We ran revPBE on TiW (space group Cmmm) (remark: doubtful: it includes the strain energy of another functional's geometry) and found that its ΔE relative to P4/mmm is -151.1 meV/atom.
We ran PBEsol+U on Pb2SnTiO6 (space group P4mm) (remark: doubtful: it includes the strain energy of another functional's geometry) and found that its ΔE relative to P4/mmm is 8.66 meV/atom.
We ran PW91 on PbSn (space group Pm-3m) (remark: doubtful: it includes the strain energy of another functional's geometry) and found that its ΔE relative to P4/mmm is -76.06 meV/atom.
We ran rSCAN on AgZn (space group R-3m) (remark: doubtful: it includes the strain energy of another functional's geometry) and found that its ΔE relative to P4/mmm is 19.29 meV/atom.
When Ba2SnTiO6 (space group P4/mmm) (Pmm2 starting configuration) is calculated with GGA-PBE, the ΔE relative to P4/mmm is 0.03 meV/atom.
When ordered Cd0.5Zn0.5O (space group R-3m) is calculated with WC (remark: doubtful: it includes the strain energy of another functional's geometry), the ΔE relative to P4/mmm is -71.64 meV/atom.
When CaPbHf2O6 (space group Amm2) is calculated with MACE-MPA-0 (machine-learned potential), the ΔE relative to P4/mmm is -43.92 meV/atom.
We ran r²SCAN+rVV10 on ordered SrZr0.5Ti0.5O3 (space group I4/m) and found that its ΔE relative to P4/mmm is -37.95 meV/atom.
We ran GGA-PBE on ordered SrHf0.5Ti0.5O3 (space group P4mm) and found that its ΔE relative to P4/mmm is -0.18 meV/atom.
We ran MACE-MPA-0 (machine-learned potential) on rhombohedral silver antimony telluride and found that its ΔE relative to P4/mmm is -51.02 meV/atom.
When Pb2SnHfO6 (space group R3m) is calculated with GGA-PBEsol, the ΔE relative to P4/mmm is -35.49 meV/atom and the hole effective mass mh* harmonically averaged over directions is 0.890 m_e.
When Pb2ZrNbO6 (space group P4mm) is calculated with LAK (remark: doubtful: it includes the strain energy of another functional's geometry), the ΔE relative to P4/mmm is -22.76 meV/atom.
We ran GGA-PBEsol on Sr2PbTiO6 (space group I4/m) and found that its ΔE relative to P4/mmm is -63.99 meV/atom.